First-principles data

compound	space group	system	method	remark	formation energy from the elements [eV per atom]
Ga2Se3S2	Cm, No. 8	-	mBEEF	doubtful: it includes the strain energy of another functional's geometry	-0.30
Mg-La-Zn-Al compound MgLa2Zn3Al4	P-4m2, No. 115	-	r2SCAN+SOC	-	-0.43
shandite-type Ni3In2Se2	-	-	rev-vdW-DF2	-	-0.33
C18H16N2O4	P-1, No. 2	-	r2SCAN+D3(BJ)	-	-0.24
Mn-V-Co-Pd compound MnV4Co2Pd	I4/mmm, No. 139	-	r2SCAN meta-GGA	doubtful	-0.07
Y3GeN	Pm-3m	-	r2SCAN meta-GGA	-	-1.16
PS3F	Pc	-	PET-MAD-S 1.6+D3(BJ) (machine-learned potential)	-	-0.81
tungsten gallium fluoride (WGaF6)	F-43m, No. 216	-	DFT (PBEsol)	-	-2.22
Ta3Ir2PdGaAl2	Amm2, No. 38	-	r2SCAN meta-GGA	-	-0.61
Zr2Br5Cl	Amm2, No. 38	-	vdW-DF3-opt2	-	-1.73
FeNb2TeS5	Cm, No. 8	-	rVV10	-	-0.80
rhodium aluminum silicide (Rh3Al3Si)	R-3m, No. 166	-	HSE06 hybrid DFT	-	-0.99
scandium indium oxide (Sc3InO)	Pm-3m, No. 221	-	LAK	-	-1.54
Zr-Nb-Co compound ZrNb4Co	P4/mmm, No. 123	-	TM	doubtful: it includes the strain energy of another functional's geometry	0.08
hafnium titanium molybdenum nitride (HfTi2Mo2N5)	R3m, No. 160	-	DFT (PBEsol)	-	-1.25
lanthanum iron germanide (La3Fe2Ge2)	Immm, No. 71	-	vdW-DF-cx	doubtful: it includes the strain energy of another functional's geometry	-0.47
Cu4Cd2SiGeS8	Amm2, No. 38	-	DFT (PBEsol)	-	-0.50
Co2Pd2SbAs	P4mm, No. 99	-	HSE06 hybrid DFT	-	-0.20
Sc6GeC	P2/m, No. 10	-	OFR2	doubtful: it includes the strain energy of another functional's geometry	-0.26
SbS2	C2/m	started as C2/m	DFT-LDA	doubtful: it includes the strain energy of another functional's geometry	-0.33
Fe5Co2Ni	R3m	-	HSE06 hybrid DFT	doubtful: it includes the strain energy of another functional's geometry	-0.17
hafnium iron aluminum oxide (Hf4FeAl2O)	P-3m1, No. 164	-	DFT (PBEsol)	-	-0.75
scandium indium telluride (Sc4In3Te)	Cmmm, No. 65	-	DFT (PBEsol)	-	-0.45
Zn3SeTe2	C222, No. 21	-	r2SCAN meta-GGA	-	-0.48